compound, case, functional, remark, (+1/0) charge transition level above the VBM of amorphous HfO2 [eV], (0/-1) charge transition level above the VBM of amorphous HfO2 [eV]
defect complex of an oxygen vacancy and an added fluorine atom near the a-HfO2/a-SiO2 heterointerface, 1.5 Å from interface 1 on the amorphous SiO2 side, HISS, one site in one model; a metastable level in HSE06; the same calculation in HSE06 missed its lab check, 5.50, 5.39